Simulation summary

Rb2Mn3S4 (Ibam) / r²SCAN+rVV10 / V/N: 24.0 Å³ per atom
Al<sub>2</sub>SiSe (I-42d) / r²SCANh / theoretical minimum vertical gap between the valence and conduction bands: 2.10 eV / theoretical SOC-corrected band gap: 1.88 eV / volumetric mass density: 2.87 g/cm^3 / energy relative to competing phases: 68 meV per atom
Zr<sub>3</sub>RuO (Cmcm), S at an interstitial site / r2SCAN / M<sub>tot</sub>(host cell + one S atom) − M<sub>tot</sub>(host cell): 0.00 μB
spinel zinc gallate (Fd-3m), face: (1 1 1) / r2SCAN / surface energy of the most stable (111) termination: 1.83 J/m2
CaMg4Hg3Si8P16 (I-4) / r²SCANh / formation energy from the elements: -0.39 eV/atom
SrPdIn2 (Cmcm) / r²SCAN+rVV10 / volumetric mass density: 7.27 g/cm^3 / energy relative to competing phases: -32 meV per atom / cohesion energy: 3.62 eV/atom / total DOS at the Fermi energy: 0.37 per eV per atom
YNi3Ge2 (C2/m) / r2SCAN / particle elongation (Gibbs–Wulff construction): 1.01 / degree of flatness of the equilibrium particle shape: 1.05 / relative area of the most exposed facet family in the Wulff construction: 37 % / weighted surface energy of the Wulff shape: 1.567 J/m2 / energy of formation of a 5 nm nanocrystal: -0.436 eV/atom / Wadell sphericity of the Wulff polyhedron: 0.93
BaAu<sub>2</sub>Sb<sub>2</sub> (P2<sub>1</sub>/m) / r2SCAN / V/N: 26.8 Å³ per atom